Simulation summary

formula	space group	case	functional	remark	result
SrLaAg2Ge2	No. 164	-	r²SCAN	-	density of states within about 0.2 eV of the Fermi level 0.575 states/eV per atom
RhPdO2 delafossite	-	(10-10) slab, film 4.4 angstroms in thickness	MS-PBEl	-	density of states within about 0.2 eV of the Fermi level 0.642 states/eV per atom
Sr2PdZn	R3m	(11-20) surface, 8.8 Å film	HSE06	-	density of states within about 0.2 eV of the Fermi level 0.457 states/eV per atom
Ba2ZnIn	-	(110) film, about 14 Å thick, with Y for the outermost Ba	HSE06	doubtful	density of states within about 0.2 eV of the Fermi level 0.469 states/eV per atom
TaSiP	-	slab cut parallel to the (100) plane, ≈8-Å-thick layer with the outermost Ta substituted by Nb, indices in the ordered crystal's lattice basis	GGA-PBEsol	-	density of states within about 0.2 eV of the Fermi level 0.438 states/eV per atom
Sr2PdIn2Sn4	I4/mmm	(101) surface, 17.0 Å film	vdW-DF-C09	-	density of states within about 0.2 eV of the Fermi level 0.476 states/eV per atom
Ni2CuIn2	No. 156	(11-20) slab, film 6.3 angstroms in thickness	r²SCAN+rVV10	-	density of states within about 0.2 eV of the Fermi level 0.599 states/eV per atom
HfTiNbPd	No. 99	(110) slab, film 4.6 angstroms in thickness	GGA-PBEsol	-	density of states within about 0.2 eV of the Fermi level 1.391 states/eV per atom
MnFe2Al3	No. 123	(101) slab, film 8.1 angstroms in thickness	GGA-PBEsol	-	density of states within about 0.2 eV of the Fermi level 1.082 states/eV per atom; largest spin moment on one atom 2.698 μB
Y4ZnAl	-	(101) film, about 10 Å thick, with Lu for the outermost Y	WC	-	density of states within about 0.2 eV of the Fermi level 1.094 states/eV per atom
CrNi5Zn4	No. 123	(110) slab, film 7.3 angstroms in thickness	r²SCAN	doubtful	density of states within about 0.2 eV of the Fermi level 0.582 states/eV per atom
TaRu2Ge	-	slab cut parallel to the (100) plane, ≈8-Å-thick layer with the outermost Ru substituted by Os, indices in the ordered crystal's lattice basis	GGA-PBEsol	-	density of states within about 0.2 eV of the Fermi level 0.663 states/eV per atom
NbSn	Cmcm	(001) surface, 11.1 Å film	r²SCAN	-	density of states within about 0.2 eV of the Fermi level 0.518 states/eV per atom
LuPtSn	No. 189	(10-10) slab, film 19.1 angstroms in thickness	r²SCAN	-	density of states within about 0.2 eV of the Fermi level 0.424 states/eV per atom
LaNiAu2	No. 63	-	WC	-	density of states within about 0.2 eV of the Fermi level 0.541 states/eV per atom
Ta4CoAl	No. 124	(101) slab, film 7.8 angstroms in thickness	HISS	-	density of states within about 0.2 eV of the Fermi level 0.614 states/eV per atom
SrPdAuAs2	No. 129	(100) slab, film 8.9 angstroms in thickness	vdW-DF3-opt1	-	density of states within about 0.2 eV of the Fermi level 0.413 states/eV per atom
TaIr2Ga	No. 139	(100) slab, film 6.0 angstroms in thickness	HSE06	doubtful	density of states within about 0.2 eV of the Fermi level 0.607 states/eV per atom
YFeB	P4/nmm	(101) surface, 12.7 Å film	GGA-PBEsol	-	density of states within about 0.2 eV of the Fermi level 1.014 states/eV per atom; spin polarisation near the Fermi level -15.04 %; largest spin moment on one atom 0.791 μB
Hf2Co2In	-	(100) film, about 7 Å thick (on the ordered crystal's own axes), with Mn for the outermost Co	HSE06	-	density of states within about 0.2 eV of the Fermi level 0.429 states/eV per atom; spin polarisation near the Fermi level 37.00 %; largest spin moment on one atom 4.231 μB
TaNbAu2	Cmm2	(010) surface, 4.2 Å film	MS-B86bl	-	density of states within about 0.2 eV of the Fermi level 0.685 states/eV per atom
GdCo2B2	-	slab cut parallel to the (101) plane, ≈10-Å-thick layer	GGA-PBEsol	-	density of states within about 0.2 eV of the Fermi level 0.520 states/eV per atom; spin polarisation near the Fermi level 6.86 %; largest spin moment on one atom 6.992 μB
La2GaAl5	Amm2	(010) surface, 9.9 Å film	r²SCAN	doubtful	density of states within about 0.2 eV of the Fermi level 0.561 states/eV per atom
BaAu2ZnIn	No. 119	-	vdW-DF3-opt2	-	density of states within about 0.2 eV of the Fermi level 0.529 states/eV per atom